PBE0-D3(BJ) on r2SCAN+rVV10 geometries predicts that the reaction Si-O + HCl → Si-Cl + H-O of one molecule with one Si-O bond in borophosphosilicate glass (BPSG) with 3 B and 2 P atoms per 14 Si atoms (Si<sub>28</sub>B<sub>6</sub>P<sub>4</sub>O<sub>75</sub> cell) (a single typical 1.61 Å bond between the attacked Si (bound to 4 O) and the leaving O (bound to 2 Si, bond angle 147°)) (remark: the glass is a bond-switching model) has a calculated zone-center band gap of the bare supercell before adding the molecule of 7.63 eV, a calculated supercell band gap at Γ with the unreacted molecule nearby of 7.72 eV and a calculated Γ-point band gap of the product supercell of 7.58 eV.

r2SCAN+rVV10//rev-vdW-DF2 gives the CH<sub>2</sub> adsorbate on the Ir(111) slab with a pre-existing adlayer of 1.9 Cp rings/nm² (1.61 nm² of surface per periodic cell) (remark: the same calculation in rev-vdW-DF2 missed its lab check on clean surfaces; an adsorbed state may be short-lived; the layer has a lower arrangement that the search missed) an E<sub>form</sub> using CH<sub>4</sub> gas and H<sub>2</sub> gas as references of 0.73 eV.

HSE06 on r2SCAN geometries gives an additional strontium atom in the amorphous Ta<sub>2</sub>O<sub>5</sub> matrix (q = +2 e, Fermi level in mid-gap, arithmetic mean over the global-minimum sites of the cells) (remark: not checked against measurements; a learned potential made the glass) an insertion energy relative to an isolated Sr atom of -7.71 eV.

HSE06-D3//r2SCAN+rVV10 gives MoF6 adsorbed on fluorinated bixbyite In2O3(111), with 3.4 bridging F per nm² (coverage 0.56 per nm², reacted: split into MoOF5 (with O from the surface, on In) and F (on In), 1 Mo-F bond opened) (remark: not checked against measurements; other products may be lower) an energy of reactive adsorption from the gas phase, negative for exothermic adsorption of -2.68 eV.

HSE06 on r2SCAN+rVV10 geometries predicts that polar orthorhombic HfO<sub>2</sub> (space group 29) with a cation-site Ti fraction of 12.5% (ε<sub>xx</sub> = ε<sub>yy</sub> = +2% referred to the polar phase's (001) plane, this phase's own lowest-energy orientation, one SQS realization, Hf<sub>28</sub>Ti<sub>4</sub>O<sub>64</sub>) (remark: not checked against measurements) has a highest occupied energy level vs. that of the ferroelectric Pca2_1 film, aligned on the anions of 0.01 eV and a ΔE<sub>CBM</sub> vs polar Pca21 film (anion alignment) of 0.02 eV.

HSE06 on r2SCAN geometries gives an O atom (bonded to 3 In and 1 Zn; 3.53 Å from the defect) at interstitial H (charge -1; as a hydroxyl; nearest metals In at 2.3 Å, Zn at 2.4 Å, In at 2.5 Å, In at 2.7 Å and In at 2.9 Å) in amorphous 10:1:1 indium-gallium-zinc oxide (remark: such values missed their lab check; a learned potential made the glass; it may ionize in a larger cell; metals trap two of the electrons, and in HSE06 such forms are almost never as stable as charge +1; includes a lasting rearrangement of the glass) a ¹⁷O quadrupole coupling constant (C_Q) of -3.15 MHz.

PBEsol on HSE06 geometries predicts that Mg on Si's site next to interstitial Li in alpha-quartz SiO2 [P3221] (charge 0, spin 1/2, about C1 symmetry, nucleus: O with 2 Si at 1.59 to 1.63 Å, 2.53 Å from the atom with the most spin) has an isotropic ¹⁷O hyperfine constant A<sub>iso</sub> of -0.18 MHz, a uniaxial hyperfine constant b of the oxygen-17 nucleus (A∥ = a + 2b) of -9.10 MHz, a C<sub>Q</sub>(¹⁷O) of -4.86 MHz and a Voronoi spin population of the atom of 0.053 electrons.

PBEsol predicts that CdTe [F-43m] (in shear on (110) along [001], other stresses relaxed) (remark: not checked against measurements) has a shear strain (engineering) at peak stress of 24.5 %.

r2SCAN with HSE06 band edges gives Er on Ga's site in zinc-blende GaP [F-43m] (in the growth that favours it most, with chemical potentials relative to the elements of -2.61 eV for Er and 0 eV for Ga) (remark: the guest's 4f shell is frozen; not checked against measurements) an energy of formation for net charge +2 with the electron chemical potential at the VBM of 2.95 eV, an energy of formation for net charge 0 with the electron chemical potential at the VBM of 2.40 eV and a formation energy with the Fermi level at midgap of 2.40 eV.

LAK on r2SCAN geometries gives an O atom (bonded to 4 Zn; 3.37 Å from the defect) at two interstitial H from a split H2 (charge 0; as one H on metal and a hydroxyl; the metals nearest to either H are Zn at 1.6 Å, Zn at 2.4 Å, Zn at 2.5 Å, In at 2.6 Å and In at 2.7 Å) in amorphous InZnO_x (In/Zn = 1/5) (remark: such values missed their lab check; a learned potential made the glass; includes a lasting rearrangement of the glass) a ¹⁷O quadrupole coupling constant (C_Q) of -1.70 MHz.

r²SCAN gives the B–B complex (B<sub>Ga</sub>–B<sub>Ga</sub>) in GaN (charge +1, C1 symmetry, local vibrational mode: the 9th highest of 13 found about its light atoms, in a phonon gap) (remark: its lab check passed, but had no case like this; further local modes may be missing) a harm. freq. of 442 cm-1 and a vibrational frequency in the harmonic approximation with boron-10 substituted for both of the defect's boron-11 atoms of 446 cm-1.

HSE06 gives a Si-centred dangling bond with mixed Si₂Ge back-bonding near SiO<sub>2</sub> on Si-strained Si<sub>0.5</sub>Ge<sub>0.5</sub>(001) (0.8 Å into the Si0.5Ge0.5 from interface 2, total charge 0, reaction: Si-H + H2O → Si-OH + H2) (remark: one path at one site in one model; not checked against measurements) a forward activation energy of 1.25 eV, an E<sub>TS</sub> − E<sub>FS</sub> of 1.38 eV and an energy difference between final and initial states, E<sub>f</sub> − E<sub>i</sub> of -0.13 eV.

PBEsol on r2SCAN geometries predicts that an additional lanthanum atom in the amorphous GeO<sub>2</sub> matrix (q = +1 e, Fermi level in mid-gap, arithmetic mean over the global-minimum sites of the cells) (remark: not checked against measurements; a learned potential made the glass) has an insertion energy relative to bulk La of -6.25 eV and an insertion energy relative to an isolated La atom of -11.00 eV.

r2SCAN+rVV10 gives the band of the antisymmetric C-H stretch of CH3 bonded to O (2 modes per cell) at the reacting site before the step OMe* → O* + CH3* (earlier: OMe is adsorbed alone) on bare Rh(111) (1.0 nm² cell) (remark: not checked against measurements) an infrared band strength per cell for out-of-plane polarisation of 0.0 km/mol.

r2SCAN with half a core hole predicts that an O atom (neighbours Ga at 1.91 Å (which has 4 O), Zn at 1.94 Å (4 O), Zn at 1.99 Å (3 O), Zn at 2.13 Å (4 O); 2.28 Å from the defect) at an O vacancy (charge +2; the missing O was bonded to 1 Ga and 3 Zn; nearest metals Zn at 2.2 Å, Zn at 2.3 Å, Zn at 2.3 Å, Ga at 2.7 Å and Zn at 3.2 Å) in amorphous 1:1:2 indium-gallium-zinc oxide (broadened by 1 eV, energy scale aligned to the experimental peak of ZnO) (remark: not checked against measurements; a learned potential made the glass) has an oxygen K-edge photoabsorption cross section at peak 1 of 3 of 1.14 Mb, an O K-edge absorption cross section at the 2nd of 3 peaks of 0.71 Mb and a σ<sub>abs</sub> at the 3rd of 3 O K-edge peaks of 0.42 Mb.

PBE0-D3(BJ)/SMD//B3LYP-D4 predicts that the aqueous cleavage of the Al-O bond of [Al(OH)3-OSi(OH)3]⁻ (a cluster model of a silicate of Al) by water (hydrolyzed in pure water, 3 more waters included explicitly) (remark: this method missed its lab check; the change with temperature is unreliable; the metal has fewer neighbors than in many solids, so may react far more easily than its film; the metal may hold too few waters; ωB97M-V's barriers on metals are below measured ones; forms with a further bridge, which can be much lower, were left out) has a log10(k<sub>Eyring</sub>/s⁻¹) per bond at 80 °C in pure water of 2.9 and a log10(k<sub>Eyring</sub>/s⁻¹) per bond at 160 °C in pure water of 3.0.

HSE06 gives an undercoordinated C site (three Si neighbors, one dangling bond) to which H has been added near the boundary between Al<sub>2</sub>O<sub>3</sub> and 4H-SiC(0001) (4H-SiC(000-1) C-face/Al<sub>2</sub>O<sub>3</sub>, interface no. 2, 1.0 Å on the semiconductor side) (remark: one site in one model; a lower structure may be missing; a lower state of another sort isn't counted; this method missed its lab check) an E<sub>bind</sub> of H (isolated-atom reference, positive = stable against loss of the atom), same charge 0 with and without the atom of 4.27 eV, an energy gained on binding a free H atom with the Fermi level at the top of the 4H-SiC valence band of 4.27 eV, a BE w.r.t. free H atom (positive = bound, midgap E<sub>F</sub> in 4H-SiC) of 4.10 eV and an energy cost of removing the bound H as a free atom with E<sub>F</sub> at the conduction band edge of 4H-SiC of 2.53 eV.

DD-RSH-CAM predicts that a Cu substitutional on Al in AlSb (remark: spin-orbit coupling matters here, and is left out; may be too deep; less sure for a partly filled d or f shell; this method missed its lab check) has a (-1/-2) defect level above the top of the valence band of 0.66 eV and a (-1/-2) defect level below the bottom of the conduction band of 1.13 eV.

HSE06 gives N on As's site next to interstitial H in zinc-blende GaAs [F-43m] (charge 0, spin 1/2, about C3v symmetry, nucleus: As with 4 Ga at 2.45 to 2.46 Å, 10.3 Å from the atom with the most spin, mean of 3 alike) (remark: the isotropic part lacks core polarization; in a test radical the isotropic part was over 25% off the all-electron value) a ⁷⁵As principal hyperfine coupling constant of smallest magnitude of 6.04 MHz, a ⁷⁵As principal hyperfine coupling constant of intermediate magnitude of 6.28 MHz and a principal HFCC A(⁷⁵As), greatest in magnitude of 6.85 MHz.

LAK on r2SCAN geometries gives rutile GeO2 (P42/mnm) with Sb on 4.17% of the Ge sites (1.5×10²¹ cm⁻³) (periodic array of neutral dopants, at the undoped r2SCAN lattice, no spin-orbit coupling) (remark: not checked against measurements) a cell volume times rms matrix element of the dopant potential between conduction states separated by 0.73 Å⁻¹ and lying 1.54 eV from the band edge of 90 eV Å³.

HSE06-D3(BJ)//r2SCAN+rVV10 gives the etch step F2(g) → F (on its neighbour Si) + F (on the site's own Si), with the surface's Si-Si and Si-Si (the named bond) parted, and Si-Cl formed (the first reaction of F2 near the Si-Si back bond of (*Si)2SiCl2; once the site has reacted with 1 Cl2) on (111) surface of silicon with one Cl atop every top-layer Si atom (simulation cell with a 1.15 nm² cross-section parallel to the surface) (remark: not checked against measurements; an adsorbed atom starts beneath the surface; includes the strain of a crowded layer) an adsorption energy before reaction (negative if bound) of -0.02 eV and a ΔE<sub>rxn</sub> (separated reactants → product) of -7.16 eV.

DD-RSH-CAM gives Mo on Mg's site in MgZnO2 [Pmc21] (an ordered alloy) a full width at half maximum of the emission band at 300 K for electron capture at charge +3 of 0.86 eV.

HSE06 (partly with r2SCAN force constants) + T-matrix gives a N interstitial in 4H-CSi [P6<sub>3</sub>mc] (polytype 4H, total charge Q = -1) (remark: not checked against measurements; the defect's scattering is probably a little low; a charged defect's resonance can depend on the cell's size; from a small supercell, whose images affect the defect strongly) a lowest frequency of resonant phonon scattering, identified from phase shifts, sharp or broad of 4.1 THz.

HSE06 on r2SCAN geometries predicts that an O atom (bonded to 1 In, 1 Ga and 1 Zn; to 2 In, 1 Ga and 1 Zn without the defect; 3.15 Å from the defect) at an O vacancy holding one H (charge -1; as H on metal; the missing O was bonded to 1 In, 1 Ga and 1 Zn; nearest metals Zn at 1.7 Å, In at 1.9 Å, Ga at 2.3 Å, Ga at 2.6 Å and Ga at 3.1 Å) in amorphous InGaZnO4 (remark: such values missed their lab check; a learned potential made the glass; it may ionize in a larger cell; metals trap two of the electrons, and in HSE06 such forms are almost never as stable as charge +1) has a ¹⁷O quadrupole coupling constant (C_Q) of -2.87 MHz.